First-principles data

amorphous InGaZnO4 (cooled at 3 K/ps), In atom (bonded to 6 O; 3.63 Å from the defect) at an O vacancy holding two H (charge +2; as one H on metal and a hydroxyl; the missing O was bonded to 2 In and 1 Ga; nearest metals Ga at 1.9 Å, In at 2.0 Å, In at 2.3 Å, Ga at 3.3 Å and Zn at 3.6 Å) by HSE06 on r2SCAN geometries (remark: such values missed their lab check, which had only other elements; a learned potential made the glass) → quadrupole coupling C_Q of ¹¹⁵In 209 MHz
amorphous In-Ga-Zn oxide (In:Ga:Zn = 2:1:1), In atom (bonded to 5 O at 2.13 to 2.22 Å), defect-free, quenched sample 7 by HSE06 on r2SCAN geometries (remark: such values missed their lab check, which had only other elements; a learned potential made the glass) → quadrupole coupling C_Q of ¹¹⁵In 285 MHz
a-In–Ga–Zn–O with cation ratio In:Ga:Zn = 2:3:1, In atom (bonded to 5 O at 2.04 to 2.25 Å), defect-free, quenched sample 2 by DFT (r2SCAN) (remark: such values missed their lab check, which had only other elements; a learned potential made the glass) → quadrupole coupling C_Q of ¹¹⁵In 156 MHz, field-gradient asymmetry η 0.59
a-In–Ga–Zn–O with cation ratio In:Ga:Zn = 3:1:2, In atom (bonded to 5 O at 2.09 to 2.36 Å), defect-free, quenched sample 4 by DFT (r2SCAN) (remark: such values missed their lab check, which had only other elements; a learned potential made the glass) → quadrupole coupling C_Q of ¹¹⁵In -239 MHz, field-gradient asymmetry η 0.11
a-In–Ga–Zn–O with cation ratio In:Ga:Zn = 4:1:1, In atom (bonded to 6 O; 3.96 Å from the defect) at an O vacancy (charge 0; the missing O was bonded to 3 In and 1 Zn; nearest metals In at 1.9 Å, In at 2.0 Å, In at 2.4 Å, Zn at 2.7 Å and Ga at 3.6 Å) by HSE06 on r2SCAN geometries (remark: such values missed their lab check, which had only other elements; a learned potential made the glass; it may ionize in a larger cell) → quadrupole coupling C_Q of ¹¹⁵In -214 MHz
amorphous In-Ga-O with In:Ga = 3:1, In atom (bonded to 6 O; 3.92 Å from the defect) at an O vacancy holding one H (charge +1; as H on metal; the missing O was bonded to 1 In and 2 Ga; nearest metals Ga at 1.8 Å, Ga at 2.2 Å, In at 2.3 Å, In at 3.2 Å and Ga at 3.2 Å) by LAK on r2SCAN geometries (remark: such values missed their lab check, which had only other elements; a learned potential made the glass; the sign means little, as η is near 1) → quadrupole coupling C_Q of ¹¹⁵In -177 MHz
amorphous In-Zn oxide (In:Zn = 1:3), In atom (bonded to 6 O; 3.64 Å from the defect) at an O vacancy holding one H (charge -1; as H on metal; the missing O was bonded to 3 In and 1 Zn; nearest metals In at 1.7 Å, Zn at 2.0 Å, Zn at 2.2 Å, Zn at 2.7 Å and Zn at 3.0 Å) by LAK on r2SCAN geometries (remark: such values missed their lab check, which had only other elements; a learned potential made the glass; it may ionize in a larger cell; metals trap two of the electrons, and in HSE06 such forms are almost never as stable as charge +1) → quadrupole coupling C_Q of ¹¹⁵In 303 MHz
a-In–Ga–Zn–O with cation ratio In:Ga:Zn = 3:1:1, In atom (bonded to 5 O; 2.90 Å from the defect) at interstitial H (charge +1; as a hydroxyl; nearest metals In at 2.6 Å, In at 2.7 Å, Zn at 2.9 Å, In at 2.9 Å and In at 3.1 Å) by DFT (r2SCAN) (remark: such values missed their lab check, which had only other elements; a learned potential made the glass; the sign means little, as η is near 1) → quadrupole coupling C_Q of ¹¹⁵In 72 MHz, field-gradient asymmetry η 0.99